{"compound": "P–Re pair (neutral atoms, isolated)", "system": "pair energy minus the sum of the isolated-atom energies, lowest state found", "method": "scalar-relativistic Hartree-Fock", "remark": "not checked against measurements", "interaction energy (0.6 Å apart) [eV]": 868.1, "interaction energy (0.7 Å apart) [eV]": 515.3, "interaction energy (0.8 Å apart) [eV]": 319.6}